Simulation summary

Task: estimate the HSE result for BeRbBr$_{3}$ [R3m].
Answer: computed minimum direct energy gap 5.60 eV